## one Ir atom adsorbed on the Cu(110) slab with an applied equibiaxial tensile strain of 3%
transition-state theory on r2SCAN+rVV10 results
remark: not checked against measurements; the adatom is metastable, as it's lower once it enters or rearranges the surface; the prefactor is assumed, and may be tenfold off
exchange frequency per pathway with a surface atom at 25 °C: 3.9e+06 s⁻¹
exchange frequency per pathway with a surface atom at 100 °C: 5.5e+07 s⁻¹
exchange frequency per pathway with a surface atom at 250 °C: 1.1e+09 s⁻¹
exchange frequency per pathway with a surface atom at 400 °C: 5.9e+09 s⁻¹

## a single Co adatom on Ta(110) with Al in a quarter of its top layer
transition-state theory on PBEsol with r2SCAN+rVV10's prefactor results
remark: not checked against measurements; the added element's arrangement is assumed; the prefactor is assumed, and may be tenfold off
exchange frequency per pathway with a surface atom at 25 °C: 0.022 s⁻¹
exchange frequency per pathway with a surface atom at 100 °C: 18 s⁻¹
exchange frequency per pathway with a surface atom at 250 °C: 36000 s⁻¹
exchange frequency per pathway with a surface atom at 400 °C: 2.4e+06 s⁻¹